Simulation summary

Q: What does r2SCAN give for Al₂NiPd₃Zr₂ (P3m1)?
A: The DOS near EF (about ±0.4 eV) is 0.543 states/eV per atom.

Q: What does r2SCAN give for Hf substituting for Zr (next to 4 Au, 4 In and 4 Zr) in InAu₂Zr₃ (P4/mmm) (sublattice concentration 1/12)?
A: The DOS near EF (about ±0.4 eV) is 0.851 states/eV per atom.